Compound, Space group, Case, Theory, Remark, Result
cubic magnesium oxide, "Fm-3m, #225", "complex formed by a Ga atom occupying a Mg lattice site and a Sc atom occupying a Mg lattice site, charge 0, atom: Sc with 6 O at 2.11 to 2.27 Å, part of the defect", PBEsol ΔSCF on r²SCAN geometries, "such values missed their lab check, which had only other elements; less sure, as charge may have moved towards the hole", Sc 2p binding energy minus that of scandium substituting for magnesium in charge state +1 -1.64 eV
Cu(CH3N(CH2)CH2CH(CH3)O)* ⟶ Cu* + CH3N(CH2)CH2CH(CH3)O* over the mixed Al/Cu termination of θ-phase CuAl2(101), -, -, RPBE//rev-vdW-DF2, this method puts whole depositions too far uphill; the surface itself rearranges, "reaction energy E_rxn, non-interacting separate adsorbates 0.13 eV"
alpha-quartz silica, "P3_221, #154", "complex formed by a Zr atom occupying a Si lattice site and the O vacancy, in its lowest form at each charge", HSE, not checked against measurements, "formation energy relative to the unstrained crystal at -1.5% hydrostatic volume strain, defect charge 0 54 meV; formation energy relative to the unstrained crystal at +1.5% hydrostatic volume strain, defect charge 0 -54 meV; ΔE_form (-2% biaxial strain, (001) plane, q = 0) 126 meV; ΔE_form (+2% biaxial strain, (001) plane, q = 0) -140 meV; change in defect formation energy at -1% strain under uniaxial stress along [100] for charge state 0, most favorable orientation -4 meV; change in defect formation energy at +1% strain under uniaxial stress along [100] for charge state 0, most favorable orientation -71 meV"
amorphous ZnSnO3 network, -, "one H2 molecule, at one cell's bottleneck, centred 1.66 Å from the nearest atom of the undisturbed glass, closest contact H to O 1.68 Å", r²SCAN+rVV10, "not checked against measurements; a learned potential made the glass; for the intact gas, which may also react with the glass; the gas reacts beyond the saddle; the energy may include a settling of the glass; a lower path may be missing; a lower site may be missing", "ETS − E_min for diffusion (TS: highest point of the easiest path through the glass, min: lowest-energy site) 1.47 eV"